Calculated properties

compound & symmetry & case & functional & remark & result \\
\hline
Bi2O6Se & Ccce & (110)-oriented surface, d_slab = 8.0 Å & SCAN+rVV10 & - & ionisation energy 7.0 eV \\
AuTaW & - & thin film exposing the (100) face, ≈8 Å thick, Au → Pt substitution at the outermost Au sites & HSE06 & - & density of electronic states g(E) within roughly 0.2 eV on either side of the Fermi level 0.462 states/eV per atom \\
Ge11Sn & Pm & - & optB86b-vdW & - & density of electronic states g(E) within roughly 0.4 eV on either side of the Fermi level 0.066 states/eV per atom \\
AsBeHSr & P3m1 & (11-20)-oriented surface, d_slab = 7.9 Å & HSE06 & - & height difference between the highest and lowest nuclei in the film 7.969 Å; smallest interatomic separation 1.421 Å \\
PbGeSe3 & P2/m & - & r2SCAN+rVV10 & doubtful: it includes the strain energy of another functional's geometry & formation energy per atom -0.2 eV per atom \\
Ag2La3Zn & P4/mmm & - & PET-OMAD-S (machine-learned potential) & doubtful: it relaxed to a cell whose proportions differ from the given one's by over 8% & formation energy per atom -0.3 eV per atom \\
Ta2W & I4/mmm & - & PBEsol & - & density of electronic states g(E) within roughly 0.2 eV on either side of the Fermi level 0.910 states/eV per atom; mean Fermi velocity ⟨vF⟩ 5.471 10⁵ m/s \\
Ge4Pd2Pt & R-3m & (11-20)-oriented surface, d_slab = 7.9 Å & r2SCAN & - & work function Φ 4.7 eV \\
IN3Rb2 & P4/mbm & Ge on the N site (Ge_{N}) (5-fold site), 1-in-12 replacement & r2SCAN & doubtful & calculated largest eigenvalue gap in the neighborhood of the Fermi level 1.212 eV \\
AsB4NP2 & Cm & (010)-oriented surface, d_slab = 4.6 Å & LDA & - & E_vac − E_CBM 5.8 eV \\
BLiO3Zn & P-1 & neutral O vacancy (V_{O}) (site 5 of 6), 48-atom supercell, referenced to the pure elements & r2SCAN & - & E_f 5.6 eV \\
Mg3Sc4Rh & P4/mmm & (110) surface, 6.9 Å film & r2SCAN & doubtful: the cells may be in different spin or electronic states, so their differences needn't come from the stated change & density of electronic states g(E) within roughly 0.2 eV on either side of the Fermi level 0.929 states/eV per atom; spin polarization P close to the Fermi level -2.47 % \\
SSeZr & Pmn21 & 2D sheet, 2-layer slab & rVV10 & doubtful & E_vac − E_CBM 5.3 eV \\
Au2GaMn & Fm-3m & (110)-oriented surface, d_slab = 6.7 Å & r2SCAN & - & calculated band gap 0.0 eV \\
GaNi2Sc3 & P4/mmm & Co on the Ni site (Co_{Ni}), 1-in-8 replacement & r2SCAN & - & substitution energy E_sub 0.5 eV \\
BaAg2SiSe2Te2 & C2 & - & r2SCAN & - & lattice parameter a 10.16 Å; cell length b 8.551 Å; unit-cell edge length c 7.281 Å \\
Ta2WO6 & P42/mnm & (001) surface, 4.2 Å film & r2SCAN & - & work function Φ 3.0 eV \\
AlAu2CuTe4 & I-42m & Sn on the Cu site (Sn_{Cu}), 1-in-4 replacement & r2SCAN & - & density of electronic states g(E) within roughly 0.4 eV on either side of the Fermi level 0.451 states/eV per atom \\
B2S5Sr2 & P1 & K on the Sr site (K_{Sr}) (8-fold site), 1-in-8 replacement & PBEsol & doubtful: the moment doesn't fit the electron count, so bands are partly filled on this k-mesh & total magnetization of the cell 0.506 μ_B; max. atomic spin moment ms 0.100 μ_B \\
FGaS & Pnnm & - & HSE06+D3 & - & calculated band gap 4.6 eV \\
Cl2GeY2 & P-3m1 & 2D sheet, 1-layer slab & r2SCAN+D3(BJ) & - & E_vac − E_CBM 4.1 eV \\
S7SeTa2W2 & Cm & 2D sheet, 2-layer slab & rVV10 & - & density of electronic states g(E) within roughly 0.2 eV on either side of the Fermi level 0.338 states/eV per atom \\
Rb2K4AsBi & Amm2 & - & SCAN+rVV10 & - & calculated band gap 0.2 eV \\
C4O3Ti8 & C2/m & Si on the C site (Si_{C}) (site 3 of 3), 1-in-8 replacement & r2SCAN+SOC & - & density of electronic states g(E) within roughly 0.4 eV on either side of the Fermi level 0.433 states/eV per atom \\